{"formula": "Ga1.75Sb0.25O3", "sg": "C2/m", "case": "random alloy", "xc": "hybrid DFT (HSE06)", "remark": "The cell didn't keep the structure that is given, since its atoms moved up to 1.1 Å from their sites, so its values are those of a distorted form", "computed band gap [eV]": 2.51}
{"formula": "Ni0.125Mg0.875O", "sg": "Fm-3m", "case": "chemically disordered alloy", "xc": "hybrid DFT (HSE06)", "computed band gap [eV]": 5.53}
{"formula": "monoclinic SiSeS", "sg": "P2_1/c", "xc": "r²SCAN+rVV10", "computed band gap [eV]": 3.07}
{"formula": "alpha-Fe2O3", "sg": "R-3c", "experiment": "band gap 2.2 eV (hematite)", "xc": "r²SCAN+U", "computed band gap [eV]": 2.44}